r²SCAN gives a sheet of CdHgZn2Cl8 an EA of 4.81 eV.
r2SCAN+D3(BJ) predicts that a two-dimensional (2D) nanosheet of BiSbSeTe2 in #12 (1 layer) has an EA of 4.36 eV.